AgLaOS(001)/BST50(110) [perovskite (100)] stack
functional: r²SCAN+rVV10 with HSE06 band edges
valence-band edge of AgLaOS above that of BaSrTi2O6: 1.63 eV
conduction-band edge of AgLaOS above that of BaSrTi2O6: 0.719 eV

Ru3Pt gate electrode on a-Al2O3
functional: r²SCAN with HSE06 band edges
remark: a learned potential made the glass; doubtful
p-type Schottky barrier height: 3.49 eV

I-42d CaGeN2(100) on P21/m TiS3(101)
functional: r²SCAN+rVV10 with HSE06 band edges
valence-band edge of CaGeN2 above that of TiS3: -1.07 eV
conduction-band edge of CaGeN2 above that of TiS3: 1.85 eV

Pt(111) on Nb2O5(100) (B-type pentoxide structure)
functional: r²SCAN+rVV10 with HSE06 band edges
n-type Schottky barrier height: 0.776 eV

GaS on WTeSe
functional: r²SCAN+rVV10 with HSE06 band edges
conduction-band edge of GaS above that of WTeSe: 0.373 eV

a-Si0.6Al0.4O1.8/4H-SiC
functional: dielectric-dependent PBE0
remark: a learned potential made the glass
calculated Eg,ins: 8.71 eV

Ba3Nb2O8(01-12)/Sr3Ti2O7(001) stack
functional: r²SCAN+rVV10 with HSE06 band edges
valence-band edge of Ba3Nb2O8 above that of Sr3Ti2O7: -1.92 eV
conduction-band edge of Ba3Nb2O8 above that of Sr3Ti2O7: 0.818 eV

rhodium silicide (110)/yttrium platinum antimonide (110)
functional: r²SCAN+rVV10 with HSE06 band edges
remark: this method failed a lab check: a barrier's change between two metals on one substrate
n-type Schottky barrier height: 0.535 eV
p-type Schottky barrier height: 0.108 eV

Pm-3m HoTl(100) on Ia-3d Y3Al5O12(100)
functional: r²SCAN+rVV10
remark: this method failed a lab check: work of separation
ideal work of separation (W_sep): 2.33 J/m2

CuCdAlTe3 [Cm]
functional: an optimally tuned hybrid with spin-orbit coupling
calculated E_gap: 1.65 eV

ludwigite-type Ni2GaO2(BO3)
functional: r²SCAN+U
G: 87 GPa
Young's modulus (Y): 227 GPa

BaAgSb(0001) on indium monoselenide (0001) [P-6m2]
functional: r²SCAN+rVV10
ideal work of separation (W_sep): 0.567 J/m2
shortest distance across the interface: 3.17 Å
interface dipole Δ: -2.94 eV

neodymium(0001)/CaZnF4(101), fit 2
functional: r²SCAN+rVV10 with HSE06 band edges
remark: this method failed a lab check: a barrier's change between two metals on one substrate; 4f levels left out
n-type Schottky barrier height: 0.850 eV
p-type Schottky barrier height: 6.97 eV

RbLaO2(10-14) on zinc selenide (110)
functional: r²SCAN+rVV10
ideal work of separation (W_sep): 0.512 J/m2
shortest distance across the interface: 1.88 Å
interface dipole Δ: -1.73 eV

tantalum disilicide (10-10) on Ga3PO7(11-20)
functional: r²SCAN+rVV10
shortest distance across the interface: 1.75 Å

strontium(001) coating on Ti-terminated Ti2AlN(0001)
functional: r²SCAN+rVV10
separation work: 1.87 J/m2
work of adhesion (lesser of the work of separation and twice the metal surface energy): 0.837 J/m2
contact angle θ: 0 degrees
film–substrate separation: 2.94 Å

Pm-3m CsCl(100) on F-43m InP(100), fit 2
functional: r²SCAN+rVV10
shortest distance across the interface: 2.74 Å
interface dipole Δ: -0.811 eV

zirconium triselenide (001)/hafnium silicate (101) stack
functional: r²SCAN+rVV10 with HSE06 band edges
valence-band edge of ZrSe3 above that of HfSiO4: 1.09 eV
conduction-band edge of ZrSe3 above that of HfSiO4: -5.26 eV

I4/mmm ZrAl3(001) on I-42d ZnSnAs2(110)
functional: r²SCAN+rVV10
remark: this method failed a lab check: work of separation
ideal work of separation (W_sep): 1.67 J/m2

P213 CoSi(110) on Fd-3m LiGa(110)
functional: r²SCAN+rVV10
ideal work of separation (W_sep): 2.06 J/m2
shortest distance across the interface: 2.36 Å
Φ(CoSi) − Φ(LiGa): 0.994 eV

titanium carbide (100) on cubic zirconia(111)
functional: r²SCAN+rVV10
remark: this method failed a lab check: work of separation
ideal work of separation (W_sep): 1.25 J/m2

bismuth selenide (0001)/Sr4As2O(001) stack
functional: r²SCAN+rVV10 with HSE06 band edges
valence-band edge of Bi2Se3 above that of Sr4As2O: -0.944 eV
conduction-band edge of Bi2Se3 above that of Sr4As2O: -2.47 eV

lead zirconate (100) on barium oxide (100)
functional: r²SCAN+rVV10
ideal work of separation (W_sep): 0.886 J/m2
shortest distance across the interface: 2.01 Å
interface dipole Δ: 1.44 eV

Cu3Sn(001) on magnesium(0001), fit 2
functional: r²SCAN+rVV10
ideal work of separation (W_sep): 1.59 J/m2
shortest distance across the interface: 2.68 Å
Φ(Cu3Sn) − Φ(Mg): 0.781 eV

Fd-3m C(100) on Fd-3m Si(100), fit 3
functional: r²SCAN+rVV10 with HSE06 band edges
valence-band edge of C above that of Si: -0.561 eV
conduction-band edge of C above that of Si: 3.63 eV
experiment: C on Si: Schottky barrier for holes 0.45 eV (298 K, mechanically exfoliated graphene contact, p-type Si, approximate), Schottky barrier for electrons 0.52 eV (single crystal, graphene contact on flat n-type Si, zero bias, ideality factor 3.9, interfacial insulating layer likely, Richardson plot)

titanium disilicide (021) [Cmcm] on yttrium orthoaluminate (100), fit 2
functional: r²SCAN+rVV10
remark: this method failed a lab check: work of separation
ideal work of separation (W_sep): 1.32 J/m2

bismuth metasilicate (110)/zinc germanium phosphide (110) stack, fit 3
functional: r²SCAN+rVV10 with HSE06 band edges
valence-band edge of Bi2SiO5 above that of ZnGeP2: -2.17 eV
conduction-band edge of Bi2SiO5 above that of ZnGeP2: -0.299 eV

aluminum(111)/MgMoN2(10-14), fit 2
functional: r²SCAN+rVV10 with HSE06 band edges
remark: this method failed a lab check: a barrier's change between two metals on one substrate
n-type Schottky barrier height: 0.896 eV
p-type Schottky barrier height: 0.383 eV

molybdenum diselenide (0001)/tin diselenide (0001) stack
functional: r²SCAN+rVV10 with HSE06 band edges
valence-band edge of MoSe2 above that of SnSe2: 0.846 eV
conduction-band edge of MoSe2 above that of SnSe2: 0.978 eV

tantalum dioxide (100)/germanium selenide (100)
functional: r²SCAN+rVV10 with HSE06 band edges
remark: this method failed a lab check: a barrier's change between two metals on one substrate
n-type Schottky barrier height: 0.673 eV
p-type Schottky barrier height: 0.658 eV

molybdenum phosphide (10-10) on zirconium molybdate (001)
functional: r²SCAN+rVV10
remark: this method failed a lab check: work of separation
ideal work of separation (W_sep): 0.428 J/m2

Pmmn Cu3Al(021) on P63/m Si3N4(10-10)
functional: r²SCAN+rVV10
remark: this method failed a lab check: work of separation
ideal work of separation (W_sep): 2.10 J/m2